Formula; Symmetry; System; Functional; Remark; Result
ordered Sn0.4Si0.2Ge0.4(0 1 0) surface; C2/m, no. 12; thickness t = 3.8 Å; PBEsol; doubtful; density of states N(E) averaged over approximately EF ± 0.2 eV 0.574 states/eV per atom
Fe5Al4Si(1 0 1) surface; P4/mmm, no. 123; thickness t = 11.0 Å; rMS-RPBEl; -; "density of states N(E) averaged over approximately EF ± 0.2 eV 0.691 states/eV per atom; DOS spin polarization near EF -26.96 %; highest spin magnetic moment among all atomic sites 2.853 Bohr magnetons"
Sc4TiO4Se4; C2/m; (001) surface, 16.2 Å film; AM05; -; density of states N(E) averaged over approximately EF ± 0.2 eV 0.084 states/eV per atom
TiPdSi(10-10) surface; P-62m, no. 189; thickness t = 3.7 Å; HSE06; -; density of states N(E) averaged over approximately EF ± 0.2 eV 0.396 states/eV per atom
Mo3GeSi5(0 1 0) surface; Imm2, no. 44; thickness t = 19.3 Å; r2SCAN+SOC; -; density of states N(E) averaged over approximately EF ± 0.2 eV 0.310 states/eV per atom
Sc2Pt2In; P4/mbm, no. 127; -; HSE06; doubtful; density of states N(E) averaged over approximately EF ± 0.2 eV 0.430 states/eV per atom
Ba2Rh(0 0 1) surface; P42/mnm, no. 136; thickness t = 11.4 Å; r2SCAN; -; density of states N(E) averaged over approximately EF ± 0.2 eV 0.946 states/eV per atom
Mg6Pt5Ag(0 0 1) surface; P2/m, no. 10; thickness t = 20.5 Å; HISS; -; density of states N(E) averaged over approximately EF ± 0.2 eV 0.232 states/eV per atom
Mg4Ga2N(1 1 0) surface; I41/amd, no. 141; thickness t = 6.0 Å; HSE12; -; density of states N(E) averaged over approximately EF ± 0.2 eV 0.278 states/eV per atom
Zr8N3O2(1 1 0) surface; C2/m, no. 12; thickness t = 11.0 Å; MS-B86bl; -; density of states N(E) averaged over approximately EF ± 0.2 eV 0.596 states/eV per atom
HfNb2Mo8(1 1 0) surface; C2/m, no. 12; thickness t = 9.3 Å; HSEsol; -; density of states N(E) averaged over approximately EF ± 0.2 eV 0.698 states/eV per atom
SrMgGa4; P-6m2, no. 187; -; r2SCAN; -; density of states N(E) averaged over approximately EF ± 0.2 eV 0.249 states/eV per atom
RhCoCuAl3(0 1 0) surface; Amm2, no. 38; thickness t = 4.1 Å; HSE06; -; density of states N(E) averaged over approximately EF ± 0.2 eV 0.432 states/eV per atom
Ca4Mg; P-421c; (001) surface, 15.4 Å film; HISS; doubtful; density of states N(E) averaged over approximately EF ± 0.2 eV 0.835 states/eV per atom
Hf2TiSe2Te4; C2/m, no. 12; -; rVV10; -; density of states N(E) averaged over approximately EF ± 0.2 eV 0.305 states/eV per atom
BaInP; -; (100) surface slab, thickness: approx. 8 Å, indexing: ordered cell, substitution: Sr for outermost Ba; r2SCAN; doubtful; density of states N(E) averaged over approximately EF ± 0.2 eV 0.319 states/eV per atom
WMoGe2Si2; P4/mmm; (110) surface, 4.6 Å film; r2SCAN+SOC; -; density of states N(E) averaged over approximately EF ± 0.2 eV 0.756 states/eV per atom
Ti4Pd; I4/mmm, no. 139; -; HSE06; -; density of states N(E) averaged over approximately EF ± 0.2 eV 0.961 states/eV per atom
AuAg4; -; (10-11) surface slab, approximately 10 Å thick, {733} in cubic notation, with lithium replacing the outermost silver; HSE06; -; density of states N(E) averaged over approximately EF ± 0.2 eV 0.263 states/eV per atom
Pt5NiGeSi2(1 0 0) surface; I-4m2, no. 119; thickness t = 7.8 Å; HISS; doubtful; density of states N(E) averaged over approximately EF ± 0.2 eV 0.281 states/eV per atom
VCrIrSi(1 1 0) surface; F-43m, no. 216; thickness t = 8.2 Å; vdW-DF-C09; -; "density of states N(E) averaged over approximately EF ± 0.2 eV 0.742 states/eV per atom; DOS spin polarization near EF -37.77 %; highest spin magnetic moment among all atomic sites 2.168 Bohr magnetons"
Cr3Pd2; -; (110) surface slab, thickness ≈ 8 Å, V substituted for the outermost Cr; optPBE-vdW; -; density of states N(E) averaged over approximately EF ± 0.2 eV 0.980 states/eV per atom
NbCuSn(0 1 0) surface; Pnma, no. 62; thickness t = 7.8 Å; optPBE-vdW; -; density of states N(E) averaged over approximately EF ± 0.2 eV 0.575 states/eV per atom
AlB2; -; (10-11) surface slab, thickness ≈ 10 Å; HSE06; -; density of states N(E) averaged over approximately EF ± 0.2 eV 0.073 states/eV per atom
Pd3Au4Cu(0 1 0) surface; C2/m, no. 12; thickness t = 10.0 Å; HISS; doubtful; density of states N(E) averaged over approximately EF ± 0.2 eV 0.181 states/eV per atom
Au2AgZn(11-20) surface; R-3m, no. 166; thickness t = 5.8 Å; PBEsol; -; density of states N(E) averaged over approximately EF ± 0.2 eV 0.380 states/eV per atom
EuIn4; -; (110) surface slab, thickness ≈ 9 Å; PBEsol; -; "density of states N(E) averaged over approximately EF ± 0.2 eV 0.804 states/eV per atom; DOS spin polarization near EF 39.09 %; highest spin magnetic moment among all atomic sites 6.929 Bohr magnetons"
Zr5Ru(1 1 0) surface; P4/mmm, no. 123; thickness t = 9.2 Å; PBEsol; -; density of states N(E) averaged over approximately EF ± 0.2 eV 1.196 states/eV per atom
YGeS; I4/mmm, no. 139; -; rev-vdW-DF2; -; density of states N(E) averaged over approximately EF ± 0.2 eV 0.345 states/eV per atom
W2MoVO8; Cmmm; (010) surface, 3.4 Å film; r2SCAN; -; density of states N(E) averaged over approximately EF ± 0.2 eV 0.337 states/eV per atom
TiNi6Ge6(10-11) surface; P6/mmm, no. 191; thickness t = 3.8 Å; PBEsol; -; "density of states N(E) averaged over approximately EF ± 0.2 eV 0.975 states/eV per atom; highest spin magnetic moment among all atomic sites 0.000 Bohr magnetons"
Ca2Zn3(1 0 0) surface; Immm, no. 71; thickness t = 4.4 Å; HSEsol; doubtful; density of states N(E) averaged over approximately EF ± 0.2 eV 0.791 states/eV per atom